ErAsTe (Pnma) by r2SCAN meta-GGA → energy required to release solid Te 0.37 eV/atom